| Formula | Space group | Theory | Result |
|---|---|---|---|
| Zr5Fe4Ir intermetallic | P4/mmm, tetragonal | DFT (r2SCAN) | Vzz(Ir) -12.9 ×10²¹ V/m²; iridium electric field gradient (EFG) asymmetry parameter 0.00; magnitude of the Ir quadrupole coupling constant 254 MHz; highest-frequency Ir NQR line 127 MHz |
| Y2RhAuAl4 | Amm2 | DFT (r2SCAN) | Vzz(Au) 16.7 ×10²¹ V/m²; gold electric field gradient (EFG) asymmetry parameter 0.21; magnitude of the Au quadrupole coupling constant 221 MHz; highest-frequency Au NQR line 111 MHz |